Calculated properties

crystal & system & method & remark & result \\
\hline
dried amorphous SiO2, with strained, exposed Si and 1.4 free OH per nm² & C atom (in C5H9O2; bonded to 2 O and C) of reacted tBuCOOH (split into C5H9O2 (on Si) and H (on O)), coverage 0.69 per nm² & r2SCAN ΔSCF on r2SCAN+rVV10 geometries & not checked against measurements; one small patch, and a learned potential made the glass; the surface is metastable, as it has a lower form; other products may be lower & initial-state part of the C 1s shift (relative to C bonded to 2 O and C in gaseous tBuCOOH) 1.14 eV \\
Ru(0001) (clean surface) & C atom (in C11H13Hf; bonded to H, 2 C and Hf; one of 8 alike) of reacted HfCp2Me2 (split into C11H13Hf (on Ru) and CH3 (on Ru)), at a coverage of 0.99/nm² & r2SCAN ΔSCF on r2SCAN+rVV10 geometries & not checked against measurements; other products may be lower & initial-state part of the C 1s shift (relative to C bonded to H, 2 C and Hf in gaseous HfCp2Me2, after adding the adsorbate-free surface's work function) 1.91 eV \\
bare Si(100), with buckled dimers (p(2×2)) & C atom (in CHO2; bonded to H and 2 O) of reacted HCOOH (split into CHO2 (on Si) and H (on Si)), coverage 0.85 per nm² & r2SCAN ΔSCF on r2SCAN+rVV10 geometries & not checked against measurements; other products may be lower & initial-state part of the C 1s shift (relative to C bonded to H and 2 O in gaseous HCOOH) 0.36 eV \\
TiN(111) with a complete O monolayer at the would-be N positions and 1/3 ML of H bound to O & C atom (bonded to 2 H, C and Al; one of 3 alike) of intact adsorbed AlEt3, at a coverage of 1.08/nm² & r2SCAN ΔSCF on r2SCAN+rVV10 geometries & not checked against measurements; an idealized termination & initial-state part of the C 1s shift (relative to C bonded to 2 H, C and Al in gaseous AlEt3, after adding the adsorbate-free surface's work function) -0.88 eV \\